Calculated properties

crystal & space group & system & functional & remark & result \\
\hline
cubic ZrPdNiSn & F-43m & (110) slab, d_slab = 6.8 Å & r²SCAN & - & mean nearest-neighbour distance 2.696 angstrom; geometric slab thickness excluding atomic radii 4.671 angstrom; minimum interatomic distance 2.600 angstrom \\
tetragonal NbV2Mo & P4/mmm & (110) slab, d_slab = 6.5 Å & r²SCAN & - & mean nearest-neighbour distance 2.619 angstrom; geometric slab thickness excluding atomic radii 4.532 angstrom; minimum interatomic distance 2.565 angstrom \\
monoclinic ordered InP0.5Sb0.5 & P21/m & (001) slab, d_slab = 10.8 Å & r²SCAN & - & mean nearest-neighbour distance 2.790 angstrom; geometric slab thickness excluding atomic radii 8.225 angstrom; minimum interatomic distance 2.720 angstrom \\
monoclinic ordered In0.2Ga0.8As & Cm & (010) slab, d_slab = 4.1 Å & HSE & - & mean nearest-neighbour distance 2.421 angstrom; geometric slab thickness excluding atomic radii 2.703 angstrom; minimum interatomic distance 2.396 angstrom \\
PdCd & - & (110) film, about 11 Å thick, with zinc in place of the outermost cadmium & GGA-PBEsol & - & mean nearest-neighbour distance 2.693 angstrom; height difference Δz between the highest and lowest atoms 8.140 angstrom; shortest interatomic distance between a substituted site and the remainder of the film 2.635 angstrom \\
orthorhombic BaMgS2 & Pnma & (100) slab, d_slab = 3.6 Å & HSE & - & mean nearest-neighbour distance 2.487 angstrom; geometric slab thickness excluding atomic radii 3.869 angstrom; minimum interatomic distance 2.299 angstrom \\
NbWMo & - & (110) film, approximately 8 Å in thickness, {10-10}-oriented in the parent hexagonal frame, aluminum in place of the outermost tungsten & GGA-PBEsol & - & mean nearest-neighbour distance 2.658 angstrom; height difference Δz between the highest and lowest atoms 6.292 angstrom; shortest interatomic distance between a substituted site and the remainder of the film 2.692 angstrom \\
tetragonal SrLa4Te5 & I4/mmm & (100) slab, d_slab = 6.8 Å & r²SCAN & - & mean nearest-neighbour distance 3.176 angstrom; geometric slab thickness excluding atomic radii 4.867 angstrom; minimum interatomic distance 3.063 angstrom \\
orthorhombic ordered ScSe0.8S0.2 & Immm & (010) slab, d_slab = 8.0 Å & r²SCAN & - & mean nearest-neighbour distance 2.606 angstrom; geometric slab thickness excluding atomic radii 5.857 angstrom; minimum interatomic distance 2.420 angstrom \\
tetragonal Tl2HgSiTe4 & I-42m & (001) slab, d_slab = 7.0 Å & GGA-PBEsol & - & mean nearest-neighbour distance 2.771 angstrom; geometric slab thickness excluding atomic radii 5.845 angstrom; minimum interatomic distance 2.498 angstrom \\
Cu2SnS3 & - & (010) film, approximately 11 Å thick, indexed in the ordered unit cell, with Se on the outermost S sites & GGA-PBEsol & - & mean nearest-neighbour distance 2.273 angstrom; height difference Δz between the highest and lowest atoms 10.32 angstrom; shortest interatomic distance between a substituted site and the remainder of the film 2.340 angstrom \\
rhombohedral Co2Pd2Ni & R3m & (11-20) slab, d_slab = 6.5 Å & GGA-PBEsol & - & mean nearest-neighbour distance 2.407 angstrom; geometric slab thickness excluding atomic radii 5.450 angstrom; minimum interatomic distance 2.281 angstrom \\
La5PSb4 & I4/mmm & (110) surface, 12.7 Å film & r²SCAN & - & mean nearest-neighbour distance 3.126 angstrom; geometric slab thickness excluding atomic radii 9.909 angstrom; minimum interatomic distance 2.911 angstrom \\
monoclinic MoGe2O6 & C2/c & (001) slab, d_slab = 5.3 Å & r²SCAN & - & mean nearest-neighbour distance 1.759 angstrom; geometric slab thickness excluding atomic radii 4.478 angstrom; minimum interatomic distance 1.717 angstrom \\
monoclinic BaAg2SiS2Te2 & C2 & (100) slab, d_slab = 14.2 Å & r²SCAN & - & mean nearest-neighbour distance 2.498 angstrom; geometric slab thickness excluding atomic radii 14.43 angstrom; minimum interatomic distance 2.113 angstrom \\
Au4Al & I4/m & (101) surface, 11.6 Å film & r²SCAN & - & mean nearest-neighbour distance 2.553 angstrom; geometric slab thickness excluding atomic radii 10.16 angstrom; minimum interatomic distance 2.478 angstrom \\
tetragonal Ag8Sn & I4/mmm & (001) slab, d_slab = 6.1 Å & r²SCAN & - & mean nearest-neighbour distance 2.873 angstrom; geometric slab thickness excluding atomic radii 4.100 angstrom; minimum interatomic distance 2.847 angstrom \\
RbAlO2 & I-42d & (110) surface, 7.9 Å film & HSE & - & mean nearest-neighbour distance 1.987 angstrom; geometric slab thickness excluding atomic radii 6.933 angstrom; minimum interatomic distance 1.661 angstrom \\
Ba2ZnSn & P21/m & (010) surface, 7.2 Å film & r²SCAN & - & mean nearest-neighbour distance 3.163 angstrom; geometric slab thickness excluding atomic radii 4.957 angstrom; minimum interatomic distance 2.855 angstrom \\
CaLaCuGa & F-43m & (110) surface, 12.8 Å film & r²SCAN & - & mean nearest-neighbour distance 3.014 angstrom; geometric slab thickness excluding atomic radii 10.59 angstrom; minimum interatomic distance 2.876 angstrom \\
orthorhombic AlOCl & Pca21 & sheet, 2 monolayers & HSE06+D3 & - & mean nearest-neighbour distance 1.880 angstrom; height difference Δz between the highest and lowest atoms 13.77 angstrom; average spacing between adjacent layers 8.279 angstrom \\
orthorhombic Cs2AgVS4 & Fddd & (010) slab, d_slab = 13.9 Å & HSE & - & mean nearest-neighbour distance 2.514 angstrom; geometric slab thickness excluding atomic radii 12.65 angstrom; minimum interatomic distance 2.129 angstrom \\
BaMnF4 & Cmc21 & (010) surface, 22.6 Å film & HSE & not the ground state & mean nearest-neighbour distance 2.178 angstrom; geometric slab thickness excluding atomic radii 21.22 angstrom; minimum interatomic distance 2.042 angstrom \\
Ir2ZnGa & P4/mmm & (110) surface, 12.7 Å film & r²SCAN & - & mean nearest-neighbour distance 2.568 angstrom; geometric slab thickness excluding atomic radii 10.94 angstrom; minimum interatomic distance 2.517 angstrom \\